At the DFT (LDA) level, Hf2MoS3Te3 (Cm, No. 8) (remark: doubtful: it includes the strain energy of another functional's geometry) shows a ΔEf of -0.95 eV atom⁻¹.
According to AM05, Ga4PAs3 (Cm, No. 8) (remark: doubtful: it includes the strain energy of another functional's geometry) has a ΔEf of -0.33 eV atom⁻¹.
According to MACE-MPA-0 (machine-learned potential), MnCoPdCu (Pmm2, No. 25) has a ΔEf of 0.04 eV atom⁻¹.
At the DFT-r2SCAN level, a nanosheet of Sn2S2SeTe (remark: doubtful: it includes the strain energy of another functional's geometry) shows a ΔEf of -0.32 eV atom⁻¹.
At the SevenNet-l3i5 (machine-learned potential) level, Ga2GeSiO7 (Cm, No. 8) shows a ΔEf of -1.99 eV atom⁻¹.
At the DFT (LDA) level, WReS3Se (P3m1, No. 156) (remark: doubtful: it includes the strain energy of another functional's geometry) shows a ΔEf of -0.65 eV atom⁻¹.
At the DFT-PBE level, TaNbV2O10 (P4, No. 75) (remark: doubtful: it includes the strain energy of another functional's geometry) shows a ΔEf of -2.59 eV atom⁻¹.
At the PBE+D3(BJ) level, CuC2N2S2 (P-1) shows a ΔEf of 0.23 eV atom⁻¹.
At the TPSS level, HfZrNb2O8 (P2) (remark: doubtful: it includes the strain energy of another functional's geometry) shows a ΔEf of -2.88 eV atom⁻¹.
According to rev-vdW-DF2, GeSiC2 (P-6m2, No. 187) has a ΔEf of 0.58 eV atom⁻¹.
According to DFT-PBE, SnGe2S3 (C2/m, No. 12) has a ΔEf of -0.27 eV atom⁻¹.
At the SevenNet-l3i5 (machine-learned potential) level, CaRuO2Te (P4/mmm, No. 123) shows a ΔEf of -0.85 eV atom⁻¹.
At the vdW-DF-cx level, KLaHf2O6 (I-42m) (remark: doubtful: it includes the strain energy of another functional's geometry) shows a ΔEf of -3.51 eV atom⁻¹.
According to revPBE, HfWO5 (Pmma, No. 51) (remark: doubtful: it includes the strain energy of another functional's geometry) has a ΔEf of -2.42 eV atom⁻¹.
According to DFT-PBE, Cd4SSeTe2 (P3m1, No. 156) has a ΔEf of -0.51 eV atom⁻¹.
At the MACE-MPA-0 (machine-learned potential) level, La2Ag3Cu3Al4 (Amm2, No. 38) shows a ΔEf of -0.35 eV atom⁻¹.